| crystal | space group | theory | remark | volume [Å³ per atom] |
|---|---|---|---|---|
| CdS4TeZn4 | #5 | PBEsol | - | 22 |
| Ag3Ba3Ca2Pd3Sr | #5 | r2SCAN+D3(BJ) | - | 29 |
| Mn4Ir3PtSn4 | P-43m | PBEsol | not the ground state | 19 |
| As2CsNa5 | #71 | r2SCAN | - | 33 |
| AsOY | #44 | PBEsol | - | 18 |
| F4Tl2V | #139 | PET-OMat-S (machine-learned potential) | doubtful: a reported test of magnetic order or of stability may not show what is said of it | 18 |
| CdCu6La4Sn8Zn | #121 | PBEsol | - | 22 |
| Fe2La4OsRhSi8 | #8 | r2SCAN | - | 19 |
| S2Sn | #227 | r2SCAN | - | 24 |
| AlCa2F8 | #12 | r2SCAN+D3(BJ)-ATM | - | 13 |
| B6CNa | #38 | HSE12s | - | 8 |
| Co3Ni2Pt3 | #71 | EAM (force field) | - | 12 |
| HfZrSe10 | Amm2 | r2SCAN+D3(BJ) | - | 26 |
| AlCuSTe | #9 | HSE06 | - | 23 |
| La4Pt3Pb | Pmm2 | PET-OMAD-S (machine-learned potential) | - | 26 |
| CaCdO2 | #123 | PBEsol | - | 14 |